Calculated properties

1. gaseous Zn(OSiH3), name: (siloxo)zinc: binary-encounter-Bethe (BEB) theory on G0W0 levels//ωB97X-D3(BJ) (remark: not checked against measurements) σ_ion (total, electron impact, 10 eV) 0.0987 Å², σ_ion (total, electron impact, 12 eV) 0.511 Å², σ_ion (total, electron impact, 15 eV) 1.63 Å², σ_ion (total, electron impact, 20 eV) 3.55 Å², σ_ion (total, electron impact, 30 eV) 6.17 Å², σ_ion (total, electron impact, 50 eV) 8.32 Å²
2. gaseous MoCl(CO)5, name: pentacarbonylchloromolybdenum: binary-encounter-Bethe (BEB) theory on G0W0 levels//ωB97X-D3(BJ) (remark: not checked against measurements) σ_ion (total, electron impact, 10 eV) 0.599 Å², σ_ion (total, electron impact, 12 eV) 1.77 Å², σ_ion (total, electron impact, 15 eV) 3.82 Å², σ_ion (total, electron impact, 20 eV) 8.16 Å², σ_ion (total, electron impact, 30 eV) 15.6 Å², σ_ion (total, electron impact, 50 eV) 22.0 Å²
3. gaseous SiH(NHMe), name: hydrido(methylamido)silicon: binary-encounter-Bethe (BEB) theory on G0W0 levels//ωB97X-D3(BJ) (remark: not checked against measurements) σ_ion (total, electron impact, 10 eV) 0.333 Å², σ_ion (total, electron impact, 12 eV) 1.08 Å², σ_ion (total, electron impact, 15 eV) 2.31 Å², σ_ion (total, electron impact, 20 eV) 4.54 Å², σ_ion (total, electron impact, 30 eV) 7.50 Å², σ_ion (total, electron impact, 50 eV) 9.56 Å²
4. gaseous MoCl2Br3, name: tribromodichloromolybdenum: binary-encounter-Bethe (BEB) theory on G0W0 levels//ωB97X-D3(BJ) (remark: not checked against measurements) σ_ion (total, electron impact, 10 eV) 0.0768 Å², σ_ion (total, electron impact, 12 eV) 1.32 Å², σ_ion (total, electron impact, 15 eV) 5.11 Å², σ_ion (total, electron impact, 20 eV) 11.5 Å², σ_ion (total, electron impact, 30 eV) 19.1 Å², σ_ion (total, electron impact, 50 eV) 24.3 Å²
5. gaseous NiCl2(py), name: dichloro(pyridine)nickel: binary-encounter-Bethe (BEB) theory on Hartree-Fock orbitals with an ωB97M-V threshold (remark: not checked against measurements) σ_ion (total, electron impact, 10 eV) 0.00620 Å²
6. gaseous P2H4, name: diphosphane: binary-encounter-Bethe (BEB) theory on G0W0 levels//ωB97X-D3(BJ) (remark: not checked against measurements) σ_ion (total, electron impact, 10 eV) 0.0313 Å², σ_ion (total, electron impact, 12 eV) 0.735 Å², σ_ion (total, electron impact, 15 eV) 2.17 Å², σ_ion (total, electron impact, 20 eV) 4.59 Å², σ_ion (total, electron impact, 30 eV) 7.65 Å², σ_ion (total, electron impact, 50 eV) 9.41 Å²
7. gaseous Cu(hfac)(vtms), name: (hexafluoroacetylacetonato)(vinyltrimethylsilane)copper: binary-encounter-Bethe (BEB) theory on G0W0 levels//ωB97X-D3(BJ) (remark: not checked against measurements) σ_ion (total, electron impact, 10 eV) 0.118 Å², σ_ion (total, electron impact, 12 eV) 0.824 Å², σ_ion (total, electron impact, 15 eV) 2.86 Å², σ_ion (total, electron impact, 20 eV) 9.30 Å², σ_ion (total, electron impact, 30 eV) 21.0 Å², σ_ion (total, electron impact, 50 eV) 32.7 Å²
8. gaseous Sb(vinyl), name: vinylantimony: binary-encounter-Bethe (BEB) theory on G0W0 levels//ωB97X-D3(BJ) (remark: not checked against measurements) σ_ion (total, electron impact, 10 eV) 0.632 Å², σ_ion (total, electron impact, 12 eV) 1.69 Å², σ_ion (total, electron impact, 15 eV) 3.28 Å², σ_ion (total, electron impact, 20 eV) 5.70 Å², σ_ion (total, electron impact, 30 eV) 8.68 Å², σ_ion (total, electron impact, 50 eV) 10.4 Å²
9. gaseous iPrCp, name: isopropylcyclopentadienyl radical: binary-encounter-Bethe (BEB) theory on G0W0 levels//ωB97X-D3(BJ) (remark: not checked against measurements) σ_ion (total, electron impact, 10 eV) 0.571 Å², σ_ion (total, electron impact, 12 eV) 1.21 Å², σ_ion (total, electron impact, 15 eV) 3.34 Å², σ_ion (total, electron impact, 20 eV) 7.86 Å², σ_ion (total, electron impact, 30 eV) 14.5 Å², σ_ion (total, electron impact, 50 eV) 19.8 Å²
10. gaseous SnCl2(OH), name: dichloro(hydroxo)tin: binary-encounter-Bethe (BEB) theory on G0W0 levels//ωB97X-D3(BJ) (remark: not checked against measurements) σ_ion (total, electron impact, 10 eV) 0.0231 Å², σ_ion (total, electron impact, 12 eV) 0.201 Å², σ_ion (total, electron impact, 15 eV) 1.85 Å², σ_ion (total, electron impact, 20 eV) 4.85 Å², σ_ion (total, electron impact, 30 eV) 8.81 Å², σ_ion (total, electron impact, 50 eV) 11.9 Å²
11. gaseous TeCl(OiPr), name: chloro(isopropoxo)tellurium: binary-encounter-Bethe (BEB) theory on G0W0 levels//ωB97X-D3(BJ) (remark: not checked against measurements) σ_ion (total, electron impact, 10 eV) 0.482 Å², σ_ion (total, electron impact, 12 eV) 1.18 Å², σ_ion (total, electron impact, 15 eV) 3.39 Å², σ_ion (total, electron impact, 20 eV) 7.69 Å², σ_ion (total, electron impact, 30 eV) 13.6 Å², σ_ion (total, electron impact, 50 eV) 18.2 Å²
12. gaseous IrS, name: iridium monosulfide: binary-encounter-Bethe (BEB) theory on G0W0 levels//ωB97X-D3(BJ) (remark: not checked against measurements) σ_ion (total, electron impact, 10 eV) 0.385 Å², σ_ion (total, electron impact, 12 eV) 1.45 Å², σ_ion (total, electron impact, 15 eV) 3.40 Å², σ_ion (total, electron impact, 20 eV) 5.97 Å², σ_ion (total, electron impact, 30 eV) 9.00 Å², σ_ion (total, electron impact, 50 eV) 10.9 Å²
13. gaseous SiFBr2, name: dibromofluorosilyl radical: binary-encounter-Bethe (BEB) theory on G0W0 levels//ωB97X-D3(BJ) (remark: not checked against measurements) σ_ion (total, electron impact, 10 eV) 0.0569 Å², σ_ion (total, electron impact, 12 eV) 0.413 Å², σ_ion (total, electron impact, 15 eV) 2.15 Å², σ_ion (total, electron impact, 20 eV) 5.02 Å², σ_ion (total, electron impact, 30 eV) 8.79 Å², σ_ion (total, electron impact, 50 eV) 11.6 Å²
14. gaseous Nb(O)HEt2, name: diethylhydridooxoniobium: binary-encounter-Bethe (BEB) theory on Hartree-Fock orbitals with an ωB97M-V threshold (remark: not checked against measurements) σ_ion (total, electron impact, 10 eV) 0.184 Å², σ_ion (total, electron impact, 12 eV) 0.762 Å², σ_ion (total, electron impact, 15 eV) 2.24 Å², σ_ion (total, electron impact, 20 eV) 5.92 Å², σ_ion (total, electron impact, 30 eV) 11.4 Å², σ_ion (total, electron impact, 50 eV) 15.9 Å²
15. gaseous Se(SiMe3)F, name: fluoro(trimethylsilyl)selenium: binary-encounter-Bethe (BEB) theory on G0W0 levels//ωB97X-D3(BJ) (remark: not checked against measurements) σ_ion (total, electron impact, 10 eV) 0.211 Å², σ_ion (total, electron impact, 12 eV) 0.888 Å², σ_ion (total, electron impact, 15 eV) 2.55 Å², σ_ion (total, electron impact, 20 eV) 6.68 Å², σ_ion (total, electron impact, 30 eV) 12.5 Å², σ_ion (total, electron impact, 50 eV) 17.0 Å²
16. gaseous SeH(NH2), name: amidohydridoselenium: binary-encounter-Bethe (BEB) theory on G0W0 levels//ωB97X-D3(BJ) (remark: not checked against measurements) σ_ion (total, electron impact, 10 eV) 0.163 Å², σ_ion (total, electron impact, 12 eV) 0.757 Å², σ_ion (total, electron impact, 15 eV) 1.84 Å², σ_ion (total, electron impact, 20 eV) 3.58 Å², σ_ion (total, electron impact, 30 eV) 5.85 Å², σ_ion (total, electron impact, 50 eV) 7.47 Å²
17. gaseous Ir(OAc), name: (acetato)iridium: binary-encounter-Bethe (BEB) theory on Hartree-Fock orbitals with an ωB97M-V threshold (remark: not checked against measurements; its ionization threshold is unsure; a ground state's spin is unsure) σ_ion (total, electron impact, 10 eV) 0.366 Å², σ_ion (total, electron impact, 12 eV) 1.03 Å², σ_ion (total, electron impact, 15 eV) 2.43 Å²
18. gaseous Pt(CO)2(PF3), name: dicarbonyl(trifluorophosphine)platinum: binary-encounter-Bethe (BEB) theory on G0W0 levels//ωB97X-D3(BJ) (remark: not checked against measurements) σ_ion (total, electron impact, 10 eV) 0.146 Å², σ_ion (total, electron impact, 12 eV) 0.998 Å², σ_ion (total, electron impact, 15 eV) 2.37 Å², σ_ion (total, electron impact, 20 eV) 5.32 Å², σ_ion (total, electron impact, 30 eV) 10.9 Å², σ_ion (total, electron impact, 50 eV) 16.1 Å²
19. gaseous Si(CF3)Cl2, name: dichloro(trifluoromethyl)silicon: binary-encounter-Bethe (BEB) theory on G0W0 levels//ωB97X-D3(BJ) (remark: not checked against measurements) σ_ion (total, electron impact, 10 eV) 0.0194 Å², σ_ion (total, electron impact, 12 eV) 0.183 Å², σ_ion (total, electron impact, 15 eV) 1.10 Å², σ_ion (total, electron impact, 20 eV) 3.77 Å², σ_ion (total, electron impact, 30 eV) 8.27 Å², σ_ion (total, electron impact, 50 eV) 12.5 Å²
20. gaseous LaCl3(PMe3), name: trichloro(trimethylphosphine)lanthanum: binary-encounter-Bethe (BEB) theory on Hartree-Fock orbitals with an ωB97M-V threshold (remark: not checked against measurements) σ_ion (total, electron impact, 10 eV) 0.0588 Å², σ_ion (total, electron impact, 12 eV) 0.614 Å², σ_ion (total, electron impact, 15 eV) 4.00 Å², σ_ion (total, electron impact, 20 eV) 10.1 Å², σ_ion (total, electron impact, 30 eV) 18.3 Å², σ_ion (total, electron impact, 50 eV) 25.0 Å²
21. gaseous SnCl2(thf), name: dichloro(tetrahydrofuran)tin: binary-encounter-Bethe (BEB) theory on G0W0 levels//ωB97X-D3(BJ) (remark: not checked against measurements) σ_ion (total, electron impact, 10 eV) 0.181 Å², σ_ion (total, electron impact, 12 eV) 1.20 Å², σ_ion (total, electron impact, 15 eV) 4.21 Å², σ_ion (total, electron impact, 20 eV) 9.58 Å², σ_ion (total, electron impact, 30 eV) 17.1 Å², σ_ion (total, electron impact, 50 eV) 22.8 Å²
22. gaseous CHClBrI, name: bromochloroiodomethane: binary-encounter-Bethe (BEB) theory on G0W0 levels//ωB97X-D3(BJ) (remark: not checked against measurements) σ_ion (total, electron impact, 10 eV) 0.00924 Å², σ_ion (total, electron impact, 12 eV) 1.00 Å², σ_ion (total, electron impact, 15 eV) 3.44 Å², σ_ion (total, electron impact, 20 eV) 7.22 Å², σ_ion (total, electron impact, 30 eV) 11.9 Å², σ_ion (total, electron impact, 50 eV) 15.0 Å²
23. gaseous TiF2(NMe2), name: (dimethylamido)difluorotitanium: binary-encounter-Bethe (BEB) theory on G0W0 levels//ωB97X-D3(BJ) (remark: not checked against measurements) σ_ion (total, electron impact, 10 eV) 0.195 Å², σ_ion (total, electron impact, 12 eV) 0.565 Å², σ_ion (total, electron impact, 15 eV) 1.43 Å², σ_ion (total, electron impact, 20 eV) 4.24 Å², σ_ion (total, electron impact, 30 eV) 8.60 Å², σ_ion (total, electron impact, 50 eV) 12.6 Å²
24. gaseous AuMe(CO), name: carbonyl(methyl)gold: binary-encounter-Bethe (BEB) theory on G0W0 levels//ωB97X-D3(BJ) (remark: not checked against measurements) σ_ion (total, electron impact, 10 eV) 0.0818 Å², σ_ion (total, electron impact, 12 eV) 0.582 Å², σ_ion (total, electron impact, 15 eV) 2.15 Å², σ_ion (total, electron impact, 20 eV) 4.81 Å², σ_ion (total, electron impact, 30 eV) 8.75 Å², σ_ion (total, electron impact, 50 eV) 12.0 Å²
25. gaseous SnH3(NHtBu), name: (tert-butylamido)trihydridotin: binary-encounter-Bethe (BEB) theory on G0W0 levels//ωB97X-D3(BJ) (remark: not checked against measurements) σ_ion (total, electron impact, 10 eV) 0.206 Å², σ_ion (total, electron impact, 12 eV) 0.671 Å², σ_ion (total, electron impact, 15 eV) 2.93 Å², σ_ion (total, electron impact, 20 eV) 7.61 Å², σ_ion (total, electron impact, 30 eV) 14.1 Å², σ_ion (total, electron impact, 50 eV) 18.9 Å²
26. gaseous SiH3(NsBu2), name: (di-sec-butylamino)silane (DSBAS): binary-encounter-Bethe (BEB) theory on G0W0 levels//ωB97X-D3(BJ) (remark: not checked against measurements) σ_ion (total, electron impact, 10 eV) 0.282 Å², σ_ion (total, electron impact, 12 eV) 0.744 Å², σ_ion (total, electron impact, 15 eV) 3.81 Å², σ_ion (total, electron impact, 20 eV) 10.8 Å², σ_ion (total, electron impact, 30 eV) 20.9 Å², σ_ion (total, electron impact, 50 eV) 28.8 Å²
27. gaseous NHBr2, name: dibromoamine: binary-encounter-Bethe (BEB) theory on G0W0 levels//ωB97X-D3(BJ) (remark: not checked against measurements) σ_ion (total, electron impact, 10 eV) 0.00557 Å², σ_ion (total, electron impact, 12 eV) 0.577 Å², σ_ion (total, electron impact, 15 eV) 2.17 Å², σ_ion (total, electron impact, 20 eV) 4.77 Å², σ_ion (total, electron impact, 30 eV) 8.03 Å², σ_ion (total, electron impact, 50 eV) 10.4 Å²
28. gaseous Ir(thd)(CO)2, name: dicarbonyl(2,2,6,6-tetramethyl-3,5-heptanedionato)iridium: binary-encounter-Bethe (BEB) theory on G0W0 levels//ωB97X-D3(BJ) (remark: not checked against measurements) σ_ion (total, electron impact, 10 eV) 0.735 Å², σ_ion (total, electron impact, 12 eV) 2.21 Å², σ_ion (total, electron impact, 15 eV) 6.22 Å², σ_ion (total, electron impact, 20 eV) 15.7 Å², σ_ion (total, electron impact, 30 eV) 30.1 Å², σ_ion (total, electron impact, 50 eV) 42.3 Å²